Within rev-vdW-DF2, the reaction H2* + I* → HI* + H* on Si-terminated ZrSi2(021) (axes c < a < b) (remark: not checked against measurements) is found to have a reaction energy (each species adsorbed separately) of 0.99 eV.

the reaction Ru(C2H5)Cp(CO)2* → Ru(CH3CH)Cp(CO)2* + H* on Ru(10-11) was studied in optB88-vdW//rev-vdW-DF2 (remark: this method puts whole depositions too far uphill; an adsorbate's ring lies on the surface, and has nearly left its metal), where its reaction energy (each species adsorbed separately) equals -1.14 eV.